Simulation summary

Calculations on a fluorine–aluminum defect pair (F_O–Al_Si) in α-quartz SiO2 (P3_221, no. 154) (lowest formation energy configuration for each q) with DFT-HSE06 (remark: the supercell may bias an open shell's anisotropy; not checked against measurements) yield a change in charged-state formation energy at E_F = VBM, q = +1, hydrostatic ΔV/V = -1.5% of 31 meV, a change in charged-state formation energy at E_F = VBM, q = +1, hydrostatic ΔV/V = +1.5% of -28 meV, a strain-induced shift in formation energy under -2% in-plane biaxial strain on (001), q = +1, E_F = E_VBM of 86 meV, a strain-induced shift in formation energy under +2% in-plane biaxial strain on (001), q = +1, E_F = E_VBM of -73 meV, a strain-induced shift in formation energy for the lowest-energy defect orientation, uniaxial stress along [100], -1% strain, q = +1, E_F = E_VBM of -5 meV and a strain-induced shift in formation energy for the lowest-energy defect orientation, uniaxial stress along [100], +1% strain, q = +1, E_F = E_VBM of -32 meV.
Calculations on a vacancy–phosphorus defect pair (V_O–P_Si) in zircon (ZrSiO4) (lowest formation energy configuration for each q) with DFT-HSE06 (remark: the supercell may bias an open shell's anisotropy; not checked against measurements) yield a formation energy relative to the unstrained crystal at -1.5% hydrostatic volume strain, defect charge 0 of -24 meV, a formation energy relative to the unstrained crystal at +1.5% hydrostatic volume strain, defect charge 0 of 6 meV, a strain-induced shift in formation energy under -2% in-plane biaxial strain on (001), charge state q = 0 of -95 meV, a strain-induced shift in formation energy under +2% in-plane biaxial strain on (001), charge state q = 0 of -16 meV, an E_form(ε = -1%) − E_form(ε = 0), uniaxial σ ∥ [100], q = 0, lowest-energy orientation of -25 meV and an E_form(ε = +1%) − E_form(ε = 0), uniaxial σ ∥ [100], q = 0, lowest-energy orientation of 3 meV.
With DFT-HSE06, we obtain for a tantalum–carbon defect pair (Ta_Hf–C_O) in m-HfO2 (lowest formation energy configuration for each q) (remark: the supercell may bias an open shell's anisotropy; not checked against measurements) a change in charged-state formation energy at E_F = VBM, q = +2, hydrostatic ΔV/V = -1.5% of 4 meV, a change in charged-state formation energy at E_F = VBM, q = +2, hydrostatic ΔV/V = +1.5% of -25 meV, a strain-induced shift in formation energy under -2% in-plane biaxial strain on (001), q = +2, E_F = E_VBM of -130 meV, a strain-induced shift in formation energy under +2% in-plane biaxial strain on (001), q = +2, E_F = E_VBM of -24 meV, a ΔE^f (q = +2, E_F = E_v, σ ∥ [100], ε = -1%) of -44 meV and a ΔE^f (q = +2, E_F = E_v, σ ∥ [100], ε = +1%) of 38 meV.
With DFT-HSE06, we obtain for a silicon–hafnium defect pair (Si_N–Hf_Si) in beta-Si3N4 (lowest formation energy configuration for each q) (remark: the pair may not be bound; not checked against measurements) a change in charged-state formation energy at E_F = VBM, q = -1, hydrostatic ΔV/V = -1.5% of 338 meV, a change in charged-state formation energy at E_F = VBM, q = -1, hydrostatic ΔV/V = +1.5% of -342 meV, a strain-induced shift in formation energy under -2% in-plane biaxial strain on (001), q = -1, E_F = E_VBM of 669 meV, a strain-induced shift in formation energy under +2% in-plane biaxial strain on (001), q = -1, E_F = E_VBM of -729 meV, a strain-induced shift in formation energy for the lowest-energy defect orientation, uniaxial stress along [100], -1% strain, q = -1, E_F = E_VBM of -32 meV and a strain-induced shift in formation energy for the lowest-energy defect orientation, uniaxial stress along [100], +1% strain, q = -1, E_F = E_VBM of -186 meV.
Calculations on a vacancy–hafnium defect pair (V_Al–Hf_Al) in theta-Al2O3 (lowest formation energy configuration for each q) with DFT-HSE06 (remark: the supercell may bias an open shell's anisotropy; not checked against measurements) yield a change in charged-state formation energy at E_F = VBM, q = -1, hydrostatic ΔV/V = -1.5% of 143 meV, a change in charged-state formation energy at E_F = VBM, q = -1, hydrostatic ΔV/V = +1.5% of -154 meV, a strain-induced shift in formation energy under -2% in-plane biaxial strain on (001), q = -1, E_F = E_VBM of -36 meV, a strain-induced shift in formation energy under +2% in-plane biaxial strain on (001), q = -1, E_F = E_VBM of -28 meV, a ΔE^f (q = -1, E_F = E_v, σ ∥ [100], ε = -1%) of 85 meV and a ΔE^f (q = -1, E_F = E_v, σ ∥ [100], ε = +1%) of -86 meV.
Calculations on Sn on Ga's site next to a vacancy of Ga in wurtzite GaN (P63mc) (in its lowest form at each charge) with DFT-HSE06 (remark: not checked against measurements) yield a change in charged-state formation energy at E_F = VBM, q = -1, hydrostatic ΔV/V = -1.5% of 149 meV, a change in charged-state formation energy at E_F = VBM, q = -1, hydrostatic ΔV/V = +1.5% of -161 meV, a strain-induced shift in formation energy under -2% in-plane biaxial strain on (001), q = -1, E_F = E_VBM of 248 meV, a strain-induced shift in formation energy under +2% in-plane biaxial strain on (001), q = -1, E_F = E_VBM of -524 meV, a strain-induced shift in formation energy for the lowest-energy defect orientation, uniaxial stress along [100], -1% strain, q = -1, E_F = E_VBM of -2 meV and a strain-induced shift in formation energy for the lowest-energy defect orientation, uniaxial stress along [100], +1% strain, q = -1, E_F = E_VBM of -114 meV.
With DFT-HSE06, we obtain for Ga on As's site next to Te on As's site in zinc-blende GaAs (F-43m) (in its lowest form at each charge) a change in charged-state formation energy at E_F = VBM, q = -1, hydrostatic ΔV/V = -1.5% of 124 meV, a change in charged-state formation energy at E_F = VBM, q = -1, hydrostatic ΔV/V = +1.5% of -124 meV, an E_f(ε) − E_f(0) for charge state q = -1 with E_F at the VBM, biaxial strain ε = -2% in the (001) plane, most favorable orientation of 94 meV, an E_f(ε) − E_f(0) for charge state q = -1 with E_F at the VBM, biaxial strain ε = +2% in the (001) plane, most favorable orientation of -340 meV, a strain-induced shift in formation energy for the lowest-energy defect orientation, uniaxial stress along [110], -1% strain, q = -1, E_F = E_VBM of -17 meV and a strain-induced shift in formation energy for the lowest-energy defect orientation, uniaxial stress along [110], +1% strain, q = -1, E_F = E_VBM of -82 meV.
Calculations on Cr on Ga's site in zinc-blende GaP (F-43m) (in its lowest form at each charge) with DFT-HSE06 (remark: not checked against measurements) yield a change in charged-state formation energy at E_F = VBM, q = -1, hydrostatic ΔV/V = -1.5% of 24 meV, a change in charged-state formation energy at E_F = VBM, q = -1, hydrostatic ΔV/V = +1.5% of -25 meV, an E_f(ε) − E_f(0) for charge state q = -1 with E_F at the VBM, biaxial strain ε = -2% in the (001) plane, most favorable orientation of -122 meV, an E_f(ε) − E_f(0) for charge state q = -1 with E_F at the VBM, biaxial strain ε = +2% in the (001) plane, most favorable orientation of -304 meV, a strain-induced shift in formation energy for the lowest-energy defect orientation, uniaxial stress along [110], -1% strain, q = -1, E_F = E_VBM of -74 meV and a strain-induced shift in formation energy for the lowest-energy defect orientation, uniaxial stress along [110], +1% strain, q = -1, E_F = E_VBM of -75 meV.
With DFT-HSE06, we obtain for a magnesium–aluminum defect pair (Mg_Ga–Al_Ga) in beta-Ga2O3 (C2/m, no. 12) (lowest formation energy configuration for each q) (remark: not checked against measurements) a change in charged-state formation energy at E_F = VBM, q = -1, hydrostatic ΔV/V = -1.5% of -8 meV, a change in charged-state formation energy at E_F = VBM, q = -1, hydrostatic ΔV/V = +1.5% of 3 meV, a strain-induced shift in formation energy under -2% in-plane biaxial strain on (001), q = -1, E_F = E_VBM of -15 meV, a strain-induced shift in formation energy under +2% in-plane biaxial strain on (001), q = -1, E_F = E_VBM of -112 meV, a ΔE^f (q = -1, E_F = E_v, σ ∥ [100], ε = -1%) of 2 meV and a ΔE^f (q = -1, E_F = E_v, σ ∥ [100], ε = +1%) of -4 meV.
With DFT-HSE06, we obtain for an yttrium–fluorine defect pair (Y_Zr–F_O) in ordered Hf0.5Zr0.5O2 (Pc, no. 7) (atomically ordered alloy, global-minimum geometry for each charge state q) (remark: not checked against measurements) a formation energy relative to the unstrained crystal at -1.5% hydrostatic volume strain, defect charge 0 of 128 meV, a formation energy relative to the unstrained crystal at +1.5% hydrostatic volume strain, defect charge 0 of -124 meV, a strain-induced shift in formation energy under -2% in-plane biaxial strain on (001), charge state q = 0 of 214 meV, a strain-induced shift in formation energy under +2% in-plane biaxial strain on (001), charge state q = 0 of -193 meV, a strain-induced shift in formation energy for charge state q = 0, uniaxial stress along [100], ε = -1% of 33 meV and a strain-induced shift in formation energy for charge state q = 0, uniaxial stress along [100], ε = +1% of -31 meV.
Calculations on a zinc–tin defect pair (Zn_Si–Sn_Si) in Si-I (lowest formation energy configuration for each q) with DFT-HSE06 yield a change in charged-state formation energy at E_F = VBM, q = -1, hydrostatic ΔV/V = -1.5% of 122 meV, a change in charged-state formation energy at E_F = VBM, q = -1, hydrostatic ΔV/V = +1.5% of -122 meV, an E_f(ε) − E_f(0) for charge state q = -1 with E_F at the VBM, biaxial strain ε = -2% in the (001) plane, most favorable orientation of 54 meV, an E_f(ε) − E_f(0) for charge state q = -1 with E_F at the VBM, biaxial strain ε = +2% in the (001) plane, most favorable orientation of -415 meV, a strain-induced shift in formation energy for the lowest-energy defect orientation, uniaxial stress along [110], -1% strain, q = -1, E_F = E_VBM of -69 meV and a strain-induced shift in formation energy for the lowest-energy defect orientation, uniaxial stress along [110], +1% strain, q = -1, E_F = E_VBM of -119 meV.
With DFT-HSE06, we obtain for N on Te's site next to a vacancy of Te in ZnTe (F-43m) (in its lowest form at each charge) (remark: not checked against measurements) a change in charged-state formation energy at E_F = VBM, q = +1, hydrostatic ΔV/V = -1.5% of -107 meV, a change in charged-state formation energy at E_F = VBM, q = +1, hydrostatic ΔV/V = +1.5% of 94 meV, an E_f(ε) − E_f(0) for charge state q = +1 with E_F at the VBM, biaxial strain ε = -2% in the (001) plane, most favorable orientation of -137 meV, an E_f(ε) − E_f(0) for charge state q = +1 with E_F at the VBM, biaxial strain ε = +2% in the (001) plane, most favorable orientation of 129 meV, a strain-induced shift in formation energy for the lowest-energy defect orientation, uniaxial stress along [110], -1% strain, q = +1, E_F = E_VBM of 1 meV and a strain-induced shift in formation energy for the lowest-energy defect orientation, uniaxial stress along [110], +1% strain, q = +1, E_F = E_VBM of 15 meV.